Calculated properties

Calculations on an O atom (neighbours Ga at 1.85 Å (which has 4 O), Zn at 1.94 Å (4 O), Ga at 1.95 Å (5 O)) in InGaZnO$_4$ with an amorphous structure (melt-quench model no. 8, without defects) with r2SCAN ΔSCF (remark: not checked against measurements; a learned potential made the glass) yield an O 1s core-level shift (CLS) from the mean O binding energy in the pristine film of -0.45 eV.